First-principles data

* wollastonite (monocalcium silicate) in P-1: r²SCAN modulus of rigidity 51 GPa, elastic modulus 131 GPa
* Ag2ZrTe3 in C2/m: r²SCAN modulus of rigidity 17 GPa, elastic modulus 44 GPa